Simulation summary

At the Hartree-Fock level, the Zn$_{\mathrm{Ag}}$ defect in cubic Ag$_{3}$NbS$_{4}$ (P-43m) (1 in 12) shows a calculated energy gap between occupied and unoccupied states of 7.585 eV. At the r2SCAN+D3(BJ) level, the V$_{\mathrm{Sb}}^{0}$ defect (site 2 of 3) in trigonal Sb$_{3}$Te$_{2}$S (P-3m1) (48-atom cell) shows a calculated energy gap between occupied and unoccupied states of 0.000 eV. At the r2SCAN meta-GGA level, the Pb$_{\mathrm{In}}$ defect (site 7 of 7) in triclinic In$_{7}$AlSb$_{8}$ (P1) (1 in 14) shows a calculated energy gap between occupied and unoccupied states of 0.000 eV. According to HSE06 hybrid DFT, Ba2UMnO6 (Fm-3m) has a calculated energy gap between occupied and unoccupied states of 1.805 eV and a max. atomic spin moment m$_{s}$ of 4.447 μ_B. According to GGA-PBEsol, Au substituting for Cd in Cd2GeAs4 (Pnma) (1 in 8) has a calculated energy gap between occupied and unoccupied states of 0.000 eV. According to r2SCAN meta-GGA, the Sn$_{\mathrm{V}}$ defect in palmierite-type Sr$_{3}$V$_{2}$O$_{8}$ (12.5% Sn) (remark: doubtful: the cell's symmetry or starting geometry may have kept it from a lower structure) has a calculated energy gap between occupied and unoccupied states of 0.000 eV. At the DFT-LDA level, Nb substituting for Mo in MoOCl3 (P21/c) (1 in 8) shows a calculated energy gap between occupied and unoccupied states of 0.438 eV. According to r2SCAN+SOC, S substituting for N in In2Ga2NSb3 (C2) (1 in 4) has a calculated energy gap between occupied and unoccupied states of 0.000 eV. According to MS-PBEl, the V$_{\mathrm{Hg}}^{0}$ defect (next to 1 Se and 3 Te) in rhombohedral CdHg$_{3}$Se$_{2}$Te$_{2}$ (R3m) (32-atom cell) has a calculated energy gap between occupied and unoccupied states of 0.000 eV. According to r2SCAN meta-GGA, the B$_{\mathrm{Ge}}$ defect in monoclinic Ag$_{2}$GeSeTe$_{2}$ (Cm) (1 in 6) has a calculated energy gap between occupied and unoccupied states of 0.000 eV. At the HSE06 hybrid DFT level, the F$_{\mathrm{O}}$ defect (2-fold site) in monoclinic AuAsO$_{3}$ (C2/m) (1 in 24) shows a calculated energy gap between occupied and unoccupied states of 0.000 eV. According to r2SCAN meta-GGA, the V$_{\mathrm{Sb}}^{0}$ defect (next to 1 Ga and 3 In) in monoclinic In$_{4}$GaAs$_{3}$Sb$_{2}$ (Cm) (30-atom cell) (remark: doubtful: the moment doesn't fit the electron count, so bands are partly filled on this k-mesh) has a calculated energy gap between occupied and unoccupied states of 0.000 eV. According to DFT-LDA, the Zn$_{\mathrm{Cd}}$ defect (site 1 of 3) in rhombohedral Cd$_{3}$Hg$_{2}$S$_{2}$Se$_{3}$ (R3m) (16.7% Zn) has a calculated energy gap between occupied and unoccupied states of 0.000 eV. At the DFT-LDA level, Bi substituting for Se in Sb2SeTe2 (Pnma) (1 in 8) shows a calculated energy gap between occupied and unoccupied states of 0.000 eV. According to PBEsol0, As substituting for Se (AsSe) in BeAg2GeSe4 (I-4, no. 82) (1 in 16) has a calculated energy gap between occupied and unoccupied states of 1.322 eV, a net spin magnetic moment per cell of 1 μ_B and a max. atomic spin moment m$_{s}$ of 0.266 μ_B. At the DD-RSH-CAM level, the Cr$_{\mathrm{Cu}}$ defect in tetragonal SrCuF$_{4}$ (I4/mcm) (1 in 4) shows a calculated energy gap between occupied and unoccupied states of 7.894 eV, a net spin magnetic moment per cell of 7 μ_B and a max. atomic spin moment m$_{s}$ of 3.350 μ_B.